Calculated properties

With r²SCAN, we obtain for a neutral Mg-on-Pd antisite defect (MgPd) in Au$_5$Pd$_2$Mg in Pbam, orthorhombic (supercell of 32 atoms) a D(E) averaged from about 0.4 eV below to about 0.4 eV above E$_F$ of 0.264 states/eV per atom.

Calculations on a neutral vacant Mn site (VMn) (site 2 of 2) in manganese silicon telluride in P$\bar{3}$1c, trigonal (supercell of 44 atoms) with GGA-PBEsol (remark: not the ground state; doubtful: the moment doesn't fit the electron count, so bands are partly filled on this k-mesh) yield a D(E) averaged from about 0.4 eV below to about 0.4 eV above E$_F$ of 0.565 states/eV per atom, a spin polarization near E$_F$ of -7.06 %, a net spin magnetic moment per cell of 45.45 μ_B and a maximum site-projected spin moment of 4.044 μ_B.

Calculations on a neutral Sn-on-Pt antisite in PtPdSn4 in P4/mmm (24-atom cell) with GGA-PBEsol yield a D(E) averaged from about 0.4 eV below to about 0.4 eV above E$_F$ of 0.424 states/eV per atom.

With GGA-PBEsol, we obtain for ordered Hf$_{1.5}$Ti$_{0.5}$CN in C2/m, monoclinic a D(E) averaged from about 0.4 eV below to about 0.4 eV above E$_F$ of 0.260 states/eV per atom.

Calculations on Zn substituting for Ga in Sc2Ir3Ga in P-3m1 (1 in 6) with GGA-PBEsol yield a D(E) averaged from about 0.4 eV below to about 0.4 eV above E$_F$ of 0.214 states/eV per atom.

With MS-PBEl, we obtain for ordered Y$_2$PTe$_{0.5}$Se$_{0.5}$ in C2/m, monoclinic a D(E) averaged from about 0.4 eV below to about 0.4 eV above E$_F$ of 0.366 states/eV per atom.

Calculations on Rh$_2$MnZr in Fm$\bar{3}$m, cubic with r2SCAN+rVV10 yield a D(E) averaged from about 0.4 eV below to about 0.4 eV above E$_F$ of 0.365 states/eV per atom, a spin polarization near E$_F$ of 4.04 % and a maximum site-projected spin moment of 4.184 μ_B.

With vdW-DF3-opt1, we obtain for a Pd dopant on an Ag site (PdAg) (site 1 of 4) in AlCu$_3$Ag$_4$ in R3m, rhombohedral (sublattice concentration 1/16) a D(E) averaged from about 0.4 eV below to about 0.4 eV above E$_F$ of 0.284 states/eV per atom.

Calculations on a neutral vacant La site (VLa) in GaCu$_2$La$_2$ in C2/m, monoclinic (supercell of 35 atoms) with r²SCAN yield a D(E) averaged from about 0.4 eV below to about 0.4 eV above E$_F$ of 0.723 states/eV per atom.

With r2SCAN+SOC, we obtain for a neutral Sc vacancy in LaY2ScP4 in P2/m (32-atom cell) a D(E) averaged from about 0.4 eV below to about 0.4 eV above E$_F$ of 0.348 states/eV per atom.

With BEEF-vdW, we obtain for a Sn dopant on a Zn site (SnZn) in ZnCu$_6$Pt in P4/mmm, tetragonal (sublattice concentration 1/4) a D(E) averaged from about 0.4 eV below to about 0.4 eV above E$_F$ of 0.290 states/eV per atom.

Calculations on Ni$_5$ZrAs in P4/mmm, tetragonal with r²SCAN yield a D(E) averaged from about 0.4 eV below to about 0.4 eV above E$_F$ of 0.418 states/eV per atom.

With HSE, we obtain for an Ag dopant on a Zn site (AgZn) in ZnIr$_3$ in I4/mmm, tetragonal (sublattice concentration 1/8) a D(E) averaged from about 0.4 eV below to about 0.4 eV above E$_F$ of 0.450 states/eV per atom.

Calculations on Ti substituting for Sc (site 1 of 3) in MgSc3Pt2 in Pmc21 (1 in 12) with r2SCAN+SOC yield a D(E) averaged from about 0.4 eV below to about 0.4 eV above E$_F$ of 0.732 states/eV per atom.

Calculations on Zr$_2$HfSe$_3$Te$_3$ in P3m1, trigonal with rev-vdW-DF2 yield a D(E) averaged from about 0.4 eV below to about 0.4 eV above E$_F$ of 0.254 states/eV per atom.

With vdW-DF, we obtain for a K dopant on a Sr site (KSr) (10-fold site) in SRO in C222$_1$, orthorhombic (sublattice concentration 1/8) a D(E) averaged from about 0.4 eV below to about 0.4 eV above E$_F$ of 0.597 states/eV per atom.